Computed values

Ta₅Nb (space group P4/mmm)
functional: MS-PBEl
DOS near EF (about ±0.2 eV): 1.371 states/eV per atom

Y₃Au₃Ag₃Al₂Ga (space group Imm2), +1.2% uniaxial strain along [001]
functional: PBEsol
a: 4.725 Å
cell parameter along the b axis: 14.20 Å
c-axis lattice parameter: 6.833 Å
calculated density: 9.452 g cm⁻³
mean nearest-neighbor separation: 2.851 Å
shortest Ag nearest-neighbour distance: 2.838 Å

ordered Si₀.₅Sn₀.₂₅Ge₀.₂₅ (space group Cc), +2% uniaxial strain along [001]
functional: HSE06
remark: without LO-TO splitting
highest phonon wavenumber at q = 0 (without LO–TO splitting): 478 cm^-1

Nb₂VRh (space group P4/mmm)
functional: PET-OMat-S (machine-learned potential)
B0: 198 GPa

Ti₃Bi₂ (space group R3̄m)
functional: r2SCAN+rVV10
enthalpy of formation: -0.26 eV/atom

Sc₂NiP (space group Amm2)
functional: LDA
cell volume per atom: 15.6 Å³ per atom

Mo₃Mn₃Ir₃Si₂Ge (space group Imm2)
functional: PBEsol
DOS near EF (about ±0.4 eV): 0.381 states/eV per atom
DOS spin polarization near EF: 30.22 %
VRH shear modulus G: 108.4 GPa
Hill-averaged Young's modulus: 285.6 GPa
highest Gamma-point phonon wavenumber of the calculated cell: 319.1 cm^-1
highest spin magnetic moment among all atomic sites: 2.576 Bohr magnetons

AgCuHgGeSe4 (space group I-4), +1% biaxial strain in the (100) plane, other dimensions held
functional: LDA
calculated bandgap energy: 0.00 eV

VRu₂Zn (space group P4/mmm)
functional: PET-OMAD-S (machine-learned potential)
enthalpy of formation: -0.23 eV/atom

CdZn3SeTe3 (space group R3m)
functional: r2SCAN
remark: without LO-TO splitting
highest phonon wavenumber at q = 0 (without LO–TO splitting): 217 cm^-1

Ca2AuCuP2 (space group P-6m2)
functional: SevenNet-0 (machine-learned potential)
minimum optical phonon frequency ω_min at the Γ point (imaginary modes negative): 32.26 cm^-1

Cu₂HgBr₂I₂ (space group P1)
functional: HSE06
calculated density: 5.526 g cm⁻³
mean nearest-neighbor separation: 2.561 Å
a: 6.008 Å
cell parameter along the b axis: 6.130 Å
c-axis lattice parameter: 7.317 Å
mean Cu-site bond distance (CN = 4): 2.562 Å